With r²SCAN, we obtain for AcBi12Sc11O36 [P1] a cell volume per atom of 14 Å3/atom. With r²SCAN+rVV10, we obtain for orthorhombic SbIF2 [Pmn21, No. 31] a cell volume per atom of 27 Å3/atom.